C2 Ge1 Ta3(20-21) surface [P6_3/mmc]; r2SCAN; surface energy 1.91 J/m²
Cs1 H3 Sr1(310) surface [Pm-3m]; r2SCAN+rVV10; surface energy 0.46 J/m²
Ag2HgGeTe4 [I-4], (101) surface; r2SCAN+rVV10; surface energy 0.34 J/m²
O15 Pb5 Ti1 Zr4(11-1) surface [Cm]; r2SCAN; surface energy 1.02 J/m²
chalcopyrite CdSiAs2(101) surface; r2SCAN+rVV10; surface energy 0.90 J/m²
BaNbO2N [P4/mmm], (211) surface; r2SCAN+rVV10 (remark: perhaps lowered by a distortion); surface energy 1.24 J/m²
Mo1 O4 Tm1(1-21) surface [P-1]; r2SCAN (remark: perhaps lowered by a distortion); surface energy 1.28 J/m²
Ag2 Ba1 Te2(101) surface [Pnma]; r2SCAN; surface energy 0.43 J/m²
Cs2 F6 Hf1(02-21) surface [P-3m1]; r2SCAN+rVV10; surface energy 0.29 J/m²
Nd2NI3 [C2/m], (100) surface; r2SCAN+rVV10; surface energy 0.19 J/m²
Ni6GaSi [P4/mmm], (111) surface; r2SCAN; surface energy 2.21 J/m²
Sc2ZrAg [P4/mmm], (102) surface; r2SCAN; surface energy 1.34 J/m²
Dy1 Pt3 Si2(001) surface [C2/m]; r2SCAN; surface energy 1.55 J/m²
Cr2 W1(112) surface [I4/mmm]; r2SCAN; surface energy 3.36 J/m²
B2 HfRh(210) surface; r2SCAN; surface energy 1.90 J/m²
Ge3 Nb2 Zr3(10-10) surface [P6_3/mcm]; r2SCAN; surface energy 2.09 J/m²
RuRh2 [I4/mmm], (001) surface; r2SCAN; surface energy 2.50 J/m²
Pt2 Si2 Th1(100) surface [P4/nmm]; r2SCAN; surface energy 1.53 J/m²
Cu5 Ge1(11-23) surface [R32]; PBEsol; surface energy 1.43 J/m²
Ca1 Si1 Zn1(10-13) surface [P6_3/mmc]; r2SCAN; surface energy 1.08 J/m²
Zr5N2 [C2/c], (010) surface; PBEsol; surface energy 2.20 J/m²
Se5 Ta1(010) surface [Cmcm]; r2SCAN+D4; surface energy 0.12 J/m²
In6SnBr8 [R-3], (01-15) surface; r2SCAN+rVV10 (remark: perhaps lowered by a distortion); surface energy 0.18 J/m²
Ba1 K5 P4 Ta1(100) surface [Cc]; r2SCAN (remark: may be polar); surface energy 0.43 J/m²
ullmannite-type IrSbSe(110) surface [P2_13]; r2SCAN+rVV10; surface energy 1.80 J/m²
Ba1 Ru4 Sn6(112) surface [I-42m]; RPBE; surface energy 0.89 J/m²
F48 In1 Na8 Ni8 Tl7(11-20) surface [P312]; r2SCAN; surface energy 1.11 J/m²
B1 La1 Ni4(11-23) surface [P6/mmm], no spin; r2SCAN+rVV10; surface energy 2.05 J/m²
Ba3 O7 Ti2(001) surface [I4/mmm]; r2SCAN; surface energy 0.40 J/m²
Cu2 Na1 Nb1 S4(010) surface [Ama2]; r2SCAN+rVV10; surface energy 0.20 J/m²
Zr5Sn2C3 [R-3m], (10-11) surface; PBEsol; surface energy 2.05 J/m²
SrPdCu [Imma], (121) surface; r2SCAN; surface energy 0.78 J/m²